According to PBE+U, orthorhombic Fe4O5 (Cmcm, no. 63) has an enthalpy of formation of -1.53 eV/atom.
At the r2SCAN level, tetragonal BeP3 (I-42d, no. 122) shows an enthalpy of formation of -0.04 eV/atom.